DFT results

SnP₂Se₂S₄ (P1) | rev-vdW-DF2 | magnetic moment per atom 0.00 μ_B/atom
Li8Be3Ge4O15 (Cmc21) | r²SCANh | formation energy -2.29 eV atom⁻¹